First-principles data

## Yb<sub>5</sub>Co<sub>4</sub>Si<sub>14</sub> [No. 14]
r2SCAN results
n(Si 3p) per atom summed over filled states: 2.7
E<sub>F</sub>-referenced center of mass of the occupied Si 3p partial DOS: -3.67 eV

## PdCu7Zn4 [P-1]
r2SCAN results
n(Pd 4d) per atom summed over filled states: 9.6
E<sub>F</sub>-referenced center of mass of the occupied Pd 4d partial DOS: -3.35 eV
n(Cu 3d) per atom summed over filled states: 9.8
E<sub>F</sub>-referenced center of mass of the occupied Cu 3d partial DOS: -3.12 eV
n(Zn 3d) per atom summed over filled states: 10
E<sub>F</sub>-referenced center of mass of the occupied Zn 3d partial DOS: -7.76 eV

## LaHfAs2 [R-3m]
r2SCAN results
n(As 4p) per atom summed over filled states: 3.8
E<sub>F</sub>-referenced center of mass of the occupied As 4p partial DOS: -3.30 eV

## Sc<sub>2</sub>Zr<sub>3</sub>TaN<sub>6</sub> [No. 12]
r2SCAN results
n(N 2p) per atom summed over filled states: 4.2
E<sub>F</sub>-referenced center of mass of the occupied N 2p partial DOS: -5.23 eV

## SrPdGe<sub>2</sub> [No. 166]
r2SCAN results
n(Pd 4d) per atom summed over filled states: 9.3
E<sub>F</sub>-referenced center of mass of the occupied Pd 4d partial DOS: -3.63 eV
n(Ge 4s) per atom summed over filled states: 1.6
E<sub>F</sub>-referenced center of mass of the occupied Ge 4s partial DOS: -8.45 eV
n(Ge 4p) per atom summed over filled states: 3.0
E<sub>F</sub>-referenced center of mass of the occupied Ge 4p partial DOS: -2.87 eV

## Mn<sub>2</sub>RuSn [No. 119]
r2SCAN results
n(Mn 3d) per atom summed over filled states: 5.6
E<sub>F</sub>-referenced center of mass of the occupied Mn 3d partial DOS: -3.37 eV
n(Ru 4d) per atom summed over filled states: 7.6
E<sub>F</sub>-referenced center of mass of the occupied Ru 4d partial DOS: -2.38 eV
n(Sn 5s) per atom summed over filled states: 1.4
E<sub>F</sub>-referenced center of mass of the occupied Sn 5s partial DOS: -8.77 eV

## ScTiCu<sub>4</sub>Zn<sub>2</sub> [No. 123]
r2SCAN results
n(Zn 3d) per atom summed over filled states: 10
E<sub>F</sub>-referenced center of mass of the occupied Zn 3d partial DOS: -7.25 eV

## Pb2ZnO2Br2 [C2/m]
r2SCAN+rVV10 results
n(O 2p) per atom summed over filled states: 5.0
centre of gravity of the occupied O 2p states with respect to the top of the valence band: -2.78 eV
n(Br 4p) per atom summed over filled states: 5.5
centre of gravity of the occupied Br 4p states with respect to the top of the valence band: -2.27 eV

## K<sub>2</sub>CdSb(SH)S<sub>3</sub> [No. 2]
r2SCAN+rVV10 results
n(Sb 5p) per atom summed over filled states: 2.6
n(H 1s) per atom summed over filled states: 0.5
centre of gravity of the occupied H 1s states with respect to the top of the valence band: -4.62 eV
n(S 3p) per atom summed over filled states: 4.9
centre of gravity of the occupied S 3p states with respect to the top of the valence band: -1.70 eV

## BaCuSn2S4 [Cmcm]
r2SCAN results
n(Ba 5p) per atom summed over filled states: 6.0
E<sub>F</sub>-referenced center of mass of the occupied Ba 5p partial DOS: -13.35 eV
n(Cu 3d) per atom summed over filled states: 9.7
E<sub>F</sub>-referenced center of mass of the occupied Cu 3d partial DOS: -2.19 eV
n(Sn 5s) per atom summed over filled states: 1.7
E<sub>F</sub>-referenced center of mass of the occupied Sn 5s partial DOS: -5.90 eV

## elpasolite Cs<sub>2</sub>NaGdCl<sub>6</sub>
r2SCAN+rVV10 results
n(Cs 5p) per atom summed over filled states: 6.0
centre of gravity of the occupied Cs 5p states with respect to the top of the valence band: -5.83 eV
n(Gd 5d) per atom summed over filled states: 1.7
n(Gd 4f) per atom summed over filled states: 7.1
centre of gravity of the occupied Gd 4f states with respect to the top of the valence band: -2.67 eV
n(Cl 3p) per atom summed over filled states: 5.6

## C<sub>6</sub>H<sub>6</sub>N<sub>2</sub>O [No. 14]
r2SCAN+rVV10 results
n(N 2p) per atom summed over filled states: 3.9
centre of gravity of the occupied N 2p states with respect to the top of the valence band: -4.10 eV

## AgInSn [No. 1]
r2SCAN results
n(Sn 5s) per atom summed over filled states: 1.6
E<sub>F</sub>-referenced center of mass of the occupied Sn 5s partial DOS: -6.93 eV
n(Sn 5p) per atom summed over filled states: 2.5
E<sub>F</sub>-referenced center of mass of the occupied Sn 5p partial DOS: -3.10 eV

## MgZrAs2 [R-3m]
r2SCAN results
n(Zr 4d) per atom summed over filled states: 2.8
n(As 4s) per atom summed over filled states: 1.7
E<sub>F</sub>-referenced center of mass of the occupied As 4s partial DOS: -10.87 eV
n(As 4p) per atom summed over filled states: 4.3
E<sub>F</sub>-referenced center of mass of the occupied As 4p partial DOS: -2.79 eV

## RbKUCl6 [P-31c]
r2SCAN+U results
n(Rb 4p) per atom summed over filled states: 6.0
centre of gravity of the occupied Rb 4p states with respect to the top of the valence band: -9.73 eV
n(K 3p) per atom summed over filled states: 6.0
centre of gravity of the occupied K 3p states with respect to the top of the valence band: -12.40 eV
n(U 6d) per atom summed over filled states: 2.1
n(U 5f) per atom summed over filled states: 2.7

## Gd<sub>3</sub>CuSnS<sub>7</sub> [No. 173]
r2SCAN results
n(Gd 5d) per atom summed over filled states: 1.8
n(Gd 4f) per atom summed over filled states: 7.1
centre of gravity of the occupied Gd 4f states with respect to the top of the valence band: -4.81 eV
n(Cu 3d) per atom summed over filled states: 9.7
centre of gravity of the occupied Cu 3d states with respect to the top of the valence band: -1.71 eV
n(Sn 5s) per atom summed over filled states: 1.2